low-density a-InGaZnO₄ model with ρ = 5.53 g·cm⁻³, O atom (bonded to 1 In, 1 Ga and 2 Zn; 3.52 Å from the defect) at an O vacancy holding one H (charge -1; as H on metal; the missing O was bonded to 2 In, 1 Ga and 1 Zn; nearest metals Zn at 1.6 Å, In at 2.0 Å, In at 2.7 Å, Ga at 3.3 Å and Zn at 3.4 Å) / LAK on r2SCAN geometries (remark: such values missed their lab check; a learned potential made the glass; metals trap two of the electrons, and in HSE06 such forms are almost never as stable as charge +1; includes a lasting rearrangement of the glass; the sign means little, as η is near 1) / nuclear quadrupole coupling constant C_Q of ¹⁷O -2.18 MHz
bond-switch-generated a-SiO₂ of normal density, reaction Si-O + HF → Si-F + H-O of one molecule with one Si-O bond, reaction at the bond whose TS lies lowest of those examined / r2SCAN on r2SCAN+rVV10 geometries (remark: barely checked against measurements; the glass is a bond-switching model; probably about 0.2 eV too low, to judge by coupled cluster on molecules; the attacked bond doesn't fully break) / activation energy Ea from the lowest-energy pre-reaction state at the bond 0.62 eV